According to HISS, an ultrathin sheet of TiS$_2$I$_2$ (P-1, triclinic) (1-layer slab) has a calculated bandgap energy of 2.1 eV.
According to HSE06 hybrid DFT, the (010) surface of InAl$_2$P$_3$ (Cc, monoclinic) (17.8 Å thick) has a calculated bandgap energy of 2.0 eV.
According to HISS, HfZr$_2$S$_2$Te$_3$Se (Cm, monoclinic) (remark: doubtful) has a calculated bandgap energy of 0.5 eV.
At the HISS+SOC level, BaPt2GeBi (P21/m) shows a calculated bandgap energy of 0.0 eV.
According to HSEsol, the (001) surface of Cu$_2$ZrSSeTe (C2/m, monoclinic) (14.0 Å thick) has a calculated bandgap energy of 1.0 eV.
At the HSE12s level, the (110) surface of CoPtCuAl$_5$ (P4mm, tetragonal) (4.0 Å thick) shows a calculated bandgap energy of 0.0 eV.
At the HSE06 hybrid DFT level, SrNi2Ga2 (I4/mmm) shows a calculated bandgap energy of 0.0 eV.
At the HSE06 hybrid DFT level, the (010) surface of Mg$_7$Zn$_2$Al$_2$ (C2/m, monoclinic) (8.2 Å thick) shows a calculated bandgap energy of 0.0 eV.